Calculated properties

Task: estimate the DFT (r2SCAN) result for an O atom (bonded to 2 Ga and 2 Zn; 3.71 Å from the defect) at interstitial H (charge -1; as a hydroxyl; nearest metals Ga at 2.4 Å, In at 2.5 Å, In at 2.6 Å, In at 2.8 Å and Ga at 3.0 Å) in amorphous InGaZnO4 of low density (4.75 g/cm³) (remark: not checked against measurements; a learned potential made the glass; it may ionize in a larger cell; metals trap two of the electrons, and in HSE06 such forms are almost never as stable as charge +1; without the cell's charged background, about 0.2 eV higher per unit of positive charge; with the core hole its sign may differ).
Answer: initial-state O 1s core-level binding energy shift relative to the O average in the defect-free film -0.04 eV and initial-state O 1s core-level binding energy shift relative to the same atom in the defect-free structure -0.10 eV

Task: estimate the optB88-vdW//rev-vdW-DF2 result for the fragmentation of the Si(CH3)3(OC(CF3)(CHC(CF3)(O))) adsorbate into surface-bound Si(CH3)2(OC(CF3)(CHC(CF3)(O))) and CH3 species on the iridium (111) surface (remark: not checked against measurements).
Answer: ΔrE for separately adsorbed species -0.73 eV

Task: estimate the LAK with a full core hole on r2SCAN geometries result for an O atom (neighbours Zn at 1.92 Å (which has 4 O), Zn at 1.97 Å (4 O), Zn at 2.06 Å (5 O), In at 2.14 Å (5 O)) in amorphous In-Ga-Zn oxide (In:Ga:Zn = 3:1:2) (defect-free, quenched sample 3, 1 eV broadening, energy scale calibrated to ZnO's measured peak) (remark: such values missed their lab check; a learned potential made the glass).
Answer: O K-edge XANES onset energy at σ = 0.25 Mb 532.04 eV, E_centroid (O K-edge XAS, 528–548 eV) 538.62 eV, oxygen K-edge absorption peak energy (1st of 2 peaks) 534.3 eV and position of the 2nd of 2 oxygen K-edge absorption peaks 541.7 eV

Q: What does DFT (r2SCAN) give for InAs (F-43m) with a substitutional magnesium concentration of 1.1×10²¹ cm⁻³ (6.25% of the indium sublattice) (ordered neutral dopants, r2SCAN+rVV10 lattice parameters of the pristine host, spin-orbit coupling neglected) (remark: the same calculation in HSE06 missed its lab check)?
A: The theoretical ΔEg (undoped host, same hole density, jellium background) is 0.021 eV, the absorption-edge blueshift for the pristine host with as many holes and a uniform compensating background is 0.573 eV, the hole effective mass from the plasma frequency (undoped host in jellium, same p) is 0.504 m0 and the unscreened plasma energy of the undoped host at the same hole concentration with a jellium background is 1.74 eV.

Task: estimate the HISS result for interstitial H in amorphous In-Zn oxide (In:Zn = 5:1) (28 sampled sites that can trap electrons, Fermi level at the conduction band minimum) (remark: a learned potential made the glass).
Answer: sites stable in the +1 charge state, as a share of all sites 100 %

Q: What does PBEsol + a Boltzmann size-effect model give for rock-salt ZrN (space group Fm-3m) (averaged over orientations, single crystal with fully diffuse surfaces) (remark: not checked against measurements; its bulk resistivity comes from a calculation that missed its lab check)?
A: The 295 K resistivity of a square nanowire, 5 nm × 5 nm cross-section is 23.8 micro-ohm cm, the 295 K resistivity of a square nanowire, 10 nm × 10 nm cross-section is 17.0 micro-ohm cm, the 295 K resistivity of a square nanowire, 20 nm × 20 nm cross-section is 13.7 micro-ohm cm and the 295 K resistivity of a square nanowire, 50 nm × 50 nm cross-section is 11.9 micro-ohm cm.

Task: estimate the ωB97M-V//ωB97X-D3(BJ) result for the gas-phase dissociative ionization e⁻ + ZrCl4(OMe2) → ZrCl3(OMe2) + Cl⁺ + 2 e⁻ (remark: not checked against measurements).
Answer: thermochemical onset at 0 K 17.66 eV

Q: What does B2GP-PLYP-D3(BJ)//ωB97X-D3(BJ) give for the gas-phase dissociation Al(tBu)Cl2 → Al(tBu)Cl + Cl (remark: not checked against measurements)?
A: The BDE(0 K) is 5.00 eV.